First-principles data

AuCuPd$_2$ (R3m) by r2SCAN => formation enthalpy -0.06 eV/atom